Simulation summary

Task: estimate the RPBE result for bcc nickel.
Answer: density of states within about 0.2 eV of the Fermi energy 1.717 states/eV per atom, mean Fermi velocity ⟨v_F⟩ 2.579 10⁵ m/s, electron spin polarization in an energy window around E_F -72.41 % and highest spin magnetic moment among all atomic sites 0.624 Bohr magnetons
Experimentally, Ni (fcc, Fm-3m) has an ordered moment of 0.6 μB (for Ni, 0 K, neutron diffraction).

Q: What does LDA+SOC give for GaBNAs [P3m1]?
A: The density of states within about 0.2 eV of the Fermi energy is 0.214 states/eV per atom.

Task: estimate the revPBE result for RhPt2 [P-3m1, no. 164] ((0001) biaxial strain, ε = +2.25%).
Answer: density of states within about 0.2 eV of the Fermi energy 1.877 states/eV per atom and mean Fermi velocity ⟨v_F⟩ 3.534 10⁵ m/s

Q: What does r2SCAN+SOC give for SrNiOTe [Cmcm, no. 63] (at 6 GPa) (remark: doubtful: the average over energy may be far from the value at the Fermi level itself, and can even change the other way)?
A: The density of states within about 0.2 eV of the Fermi energy is 0.275 states/eV per atom.

Task: estimate the rev-vdW-DF2 result for Hf3Ti2N5 [R-3m, no. 166] (ε_[0001] = -2%, uniaxial).
Answer: density of states within about 0.2 eV of the Fermi energy 0.342 states/eV per atom

Task: estimate the DFT (PBE) result for GeInSbS4 [I-4m2] (on the lattice of GeBiSbS4).
Answer: density of states within about 0.2 eV of the Fermi energy 0.143 states/eV per atom

Task: estimate the DFT-LDA result for B1 cadmium(II) telluride.
Answer: density of states within about 0.2 eV of the Fermi energy 0.468 states/eV per atom and mean Fermi velocity ⟨v_F⟩ 5.746 10⁵ m/s

Task: estimate the DFT (PBE) result for zinc-blende gallium bismide (at 1 GPa).
Answer: density of states within about 0.2 eV of the Fermi energy 0.114 states/eV per atom